DFT results

Calculations on Sc₃HgN (Pm-3m) with r²SCAN+rVV10 yield a magnetic moment of 0.00 Bohr magnetons per atom.

Calculations on silver niobium oxide (P4mm) with vdW-DF-cx yield a magnetic moment of 0.00 Bohr magnetons per atom.

With r²SCAN+rVV10, we obtain for AlCrTe₂ (I-42d) a magnetic moment of 0.00 Bohr magnetons per atom.

With r2SCAN, we obtain for Hf₂Al₃ (Fdd2) a magnetic moment of 0.00 Bohr magnetons per atom.

With r2SCAN, we obtain for La₃AgGeSe₇ (P6₃) a magnetic moment of 0.00 Bohr magnetons per atom.

Calculations on SrMg₂TeO₆ (C2/m) with r2SCAN yield a magnetic moment of 0.00 Bohr magnetons per atom.

Calculations on KYO₂ (R-3m) with r²SCAN+rVV10 yield a magnetic moment of 0.00 Bohr magnetons per atom.

Calculations on MoPtSi (Pnma) with r2SCAN yield a magnetic moment of 0.00 Bohr magnetons per atom.